Simulation summary

1. rhombohedral Al7P3As4 (space group #160), Cd-for-Al substitution (site 2 of 7), 1 of 21 replaced: HSE06 (remark: doubtful: it includes the strain energy of another functional's geometry) substitution energy E_sub 2.2 eV
2. In2Al3P3Sb2 (space group R3m), Cd substituting for In (next to 1 P and 3 Sb), 1 in 8: r²SCAN+D3(BJ)-ATM substitution energy E_sub 0.0 eV